First-principles data

* hexagonal AgAlB4 [P6/mmm]: DFT-PBEsol volume 9 Å³ per atom
* tetragonal ordered In0.2Al0.8N [I-4]: DFT (LDA) volume 11 Å³ per atom
* orthorhombic Al2GaN3 [Imm2]: PET-OMAD-S (machine-learned potential) volume 11 Å³ per atom
* orthorhombic BCoNi [Fmmm]: DFT-r2SCAN volume 9 Å³ per atom
* Ti2WAl [Fm-3m]: DFT-r2SCAN volume 16 Å³ per atom
* cubic As3BiTl4 [P-43m]: DFT-HSE06 volume 33 Å³ per atom
* monoclinic Ni4SbZn [C2/m]: DFT (LDA) volume 12 Å³ per atom
* tetragonal CuNiRu2 [P4mm]: DFT-PBEsol volume 12 Å³ per atom
* Ta2V3Mn [R-3m]: r2SCAN+rVV10 volume 14 Å³ per atom
* monoclinic ordered SrLaAgSe1.5S1.5 [Cm]: DFT-PBEsol volume 25 Å³ per atom
* monoclinic SSb2Se2 [C2/m]: rVV10 volume 28 Å³ per atom
* trigonal BaCa2P2 [P-3m1]: DFT (LDA) volume 29 Å³ per atom